First-principles data

Crystal  Theory  Remark  Thermodynamic threshold energy at 0 K [eV]
dissociative attachment of a free electron to WF3Cl (gas phase, products WF2Cl⁻ and F)  CCSD(T)//ωB97X-D3(BJ)  not checked against measurements; a ground state's spin is unsure  3.74